Computed values

Crystal  Method  Remark  Reaction threshold energy from thermochemistry at 0 K [eV]
gas-phase dissociative electron attachment e⁻ + SiEt2 → SiEt⁻ + C2H5  ωB97M-V//ωB97X-D3(BJ)  not checked against measurements  2.27